- Nd3MnBi5 [P6_3/mcm]: r2SCAN+rVV10 (remark: 4f levels left out) theoretical band-gap energy (incl. SOC) 0.00 eV